Computed values

[phonons alone in r2SCAN, at 300 K] Sc5Si6 (Cmmm): mean free path of electrons at 300 K in r2SCAN, with any correction for spin-orbit coupling = 8.7 nm, phonon-limited resistivity at 300 K in r2SCAN, with any correction for spin-orbit coupling = 25.03 μΩ cm
[phonons alone in r2SCAN, at 300 K] Sc5Al2O2 (Imma): mean free path of electrons at 300 K in r2SCAN, with any correction for spin-orbit coupling = 3.4 nm, phonon-limited resistivity at 300 K = 114.79 μΩ cm
[phonons alone in r2SCAN, at 300 K] Pd2Zn (Pnma): mean free path of electrons at 300 K in r2SCAN, with any correction for spin-orbit coupling = 31.9 nm, phonon-limited resistivity at 300 K = 5.95 μΩ cm
[the Boltzmann equation for a metal (on r2SCAN's electron-phonon coupling, with PBEsol's spin-orbit correction)] Sr2IrCu (R3m): mean free path of electrons at 300 K in r2SCAN, with any correction for spin-orbit coupling = 33.9 nm, phonon-limited resistivity at 300 K = 26.23 μΩ cm, resistivity at 300 K of a square wire 8 nm wide in r2SCAN, with any correction for spin-orbit coupling = 60.6 μΩ cm, Drude lifetime of the electrons at 300 K in r2SCAN, with any correction for spin-orbit coupling = 40.1 fs, ratio of the highest to the lowest resistivity by direction in r2SCAN, with any correction for spin-orbit coupling = 1.88, phonon-limited resistivity at 300 K along the best direction in r2SCAN, with any correction for spin-orbit coupling = 18.05 μΩ cm
[the Boltzmann equation for a metal (on r2SCAN's electron-phonon coupling, with PBEsol's spin-orbit correction)] Os7B3 (P63mc): mean free path of electrons at 300 K in r2SCAN, with any correction for spin-orbit coupling = 1.3 nm, phonon-limited resistivity at 300 K = 166.96 μΩ cm, resistivity at 300 K of a square wire 8 nm wide in r2SCAN, with any correction for spin-orbit coupling = 127.1 μΩ cm, Drude lifetime of the electrons at 300 K in r2SCAN, with any correction for spin-orbit coupling = 4.1 fs, ratio of the highest to the lowest resistivity by direction in r2SCAN, with any correction for spin-orbit coupling = 1.83, phonon-limited resistivity at 300 K along the best direction in r2SCAN, with any correction for spin-orbit coupling = 116.41 μΩ cm
[the Boltzmann equation for a metal (on r2SCAN's electron-phonon coupling, with PBEsol's spin-orbit correction)] Hf2CBi (P63/mmc): mean free path of electrons at 300 K in r2SCAN, with any correction for spin-orbit coupling = 6.0 nm, phonon-limited resistivity at 300 K = 22.42 μΩ cm, resistivity at 300 K of a square wire 8 nm wide in r2SCAN, with any correction for spin-orbit coupling = 25.3 μΩ cm, Drude lifetime of the electrons at 300 K in r2SCAN, with any correction for spin-orbit coupling = 7.8 fs, ratio of the highest to the lowest resistivity by direction in r2SCAN, with any correction for spin-orbit coupling = 3.82, phonon-limited resistivity at 300 K along the best direction in r2SCAN, with any correction for spin-orbit coupling = 16.91 μΩ cm
[the Boltzmann equation for a metal (on r2SCAN's electron-phonon coupling, with PBEsol's spin-orbit correction)] kagome CsTi3Bi5: mean free path of electrons at 300 K in r2SCAN, with any correction for spin-orbit coupling = 5.9 nm, phonon-limited resistivity at 300 K = 44.23 μΩ cm, resistivity at 300 K of a square wire 8 nm wide in r2SCAN, with any correction for spin-orbit coupling = 38.9 μΩ cm, Drude lifetime of the electrons at 300 K in r2SCAN, with any correction for spin-orbit coupling = 9.4 fs, ratio of the highest to the lowest resistivity by direction in r2SCAN, with any correction for spin-orbit coupling = 164.17, phonon-limited resistivity at 300 K along the best direction in r2SCAN, with any correction for spin-orbit coupling = 29.58 μΩ cm
[the Boltzmann equation for a metal (on r2SCAN's electron-phonon coupling, with PBEsol's spin-orbit correction)] Ti2SnSi3 (Pmmn): mean free path of electrons at 300 K in r2SCAN, with any correction for spin-orbit coupling = 9.7 nm, phonon-limited resistivity at 300 K in r2SCAN, with any correction for spin-orbit coupling = 34.48 μΩ cm, resistivity at 300 K of a square wire 8 nm wide in r2SCAN, with any correction for spin-orbit coupling = 46.4 μΩ cm, Drude lifetime of the electrons at 300 K in r2SCAN, with any correction for spin-orbit coupling = 22.3 fs, ratio of the highest to the lowest resistivity by direction = 4.62, phonon-limited resistivity at 300 K along the best direction = 22.89 μΩ cm
[the Boltzmann equation for a metal (on r2SCAN's electron-phonon coupling, with PBEsol's spin-orbit correction)] ScHfN2 (R-3m): mean free path of electrons at 300 K in r2SCAN, with any correction for spin-orbit coupling = 9.7 nm, phonon-limited resistivity at 300 K in r2SCAN, with any correction for spin-orbit coupling = 11.17 μΩ cm, resistivity at 300 K of a square wire 8 nm wide in r2SCAN, with any correction for spin-orbit coupling = 25.1 μΩ cm, Drude lifetime of the electrons at 300 K in r2SCAN, with any correction for spin-orbit coupling = 9.6 fs, ratio of the highest to the lowest resistivity by direction in r2SCAN, with any correction for spin-orbit coupling = 1.01, phonon-limited resistivity at 300 K along the best direction in r2SCAN, with any correction for spin-orbit coupling = 11.06 μΩ cm
[phonons alone in r2SCAN, at 300 K] Ca2RhZn6 (P-3m1): mean free path of electrons at 300 K in r2SCAN, with any correction for spin-orbit coupling = 7.1 nm, phonon-limited resistivity at 300 K = 22.89 μΩ cm
[the Boltzmann equation for a metal (on r2SCAN's electron-phonon coupling, with PBEsol's spin-orbit correction)] YHfN2 (R-3m): mean free path of electrons at 300 K in r2SCAN, with any correction for spin-orbit coupling = 9.8 nm, phonon-limited resistivity at 300 K = 12.51 μΩ cm, resistivity at 300 K of a square wire 8 nm wide in r2SCAN, with any correction for spin-orbit coupling = 26.6 μΩ cm, Drude lifetime of the electrons at 300 K in r2SCAN, with any correction for spin-orbit coupling = 9.5 fs, ratio of the highest to the lowest resistivity by direction in r2SCAN, with any correction for spin-orbit coupling = 1.14, phonon-limited resistivity at 300 K along the best direction in r2SCAN, with any correction for spin-orbit coupling = 11.50 μΩ cm
[phonons alone in r2SCAN, at 300 K] Ho2Cu4GaSi3 (P4mm): mean free path of electrons at 300 K in r2SCAN, with any correction for spin-orbit coupling = 14.5 nm, phonon-limited resistivity at 300 K in r2SCAN, with any correction for spin-orbit coupling = 11.11 μΩ cm